We ran r2SCAN+rVV10 on an M-phase (P21/c) HfO₂ (101) film with 8 layers of metal ions and vacuum on both sides (clean surface) (remark: not checked against measurements) and found that its cation-plane spacing d(1–2), numbered from the outermost plane, mean of top and bottom is 1.214 Å, its cation-plane spacing d(2–3), numbered from the outermost plane, mean of top and bottom is 1.974 Å, its cation-plane spacing d(3–4), numbered from the outermost plane, mean of top and bottom is 1.607 Å and its cation-plane spacing d(4–5), numbered from the outermost plane, mean of top and bottom is 1.730 Å.

When an M-phase (P21/c) Hf₀.₅Zr₀.₅O₂ (-101) film with 8 layers of metal ions and vacuum on both sides (3 HF adsorbed on each side of the slab per 35 Å² cell, alternating Hf and Zr cation planes) is calculated with r2SCAN+rVV10 (remark: not checked against measurements), the cation-plane spacing d(1–2), numbered from the outermost plane, mean of top and bottom is 1.977 Å, the cation-plane spacing d(2–3), numbered from the outermost plane, mean of top and bottom is 1.992 Å, the cation-plane spacing d(3–4), numbered from the outermost plane, mean of top and bottom is 1.980 Å and the cation-plane spacing d(4–5), numbered from the outermost plane, mean of top and bottom is 1.978 Å.

When a free-standing (100) film of 12 cation layers cut from monoclinic (P21/c) ZrO2 (bare) is calculated with r2SCAN+rVV10 (remark: not checked against measurements), the cation-plane spacing d(1–2), numbered from the outermost plane, mean of top and bottom is 2.214 Å, the cation-plane spacing d(2–3), numbered from the outermost plane, mean of top and bottom is 2.808 Å, the cation-plane spacing d(3–4), numbered from the outermost plane, mean of top and bottom is 2.260 Å, the cation-plane spacing d(4–5), numbered from the outermost plane, mean of top and bottom is 2.803 Å, the cation-plane spacing d(5–6), numbered from the outermost plane, mean of top and bottom is 2.262 Å and the cation-plane spacing d(6–7), numbered from the outermost plane, mean of top and bottom is 2.801 Å.